First-principles data

With PBEsol, we obtain for the (11-20) surface of Mg4Au3Cu (space group R-3m) (9.1 Å film) a WF of 4.0 eV.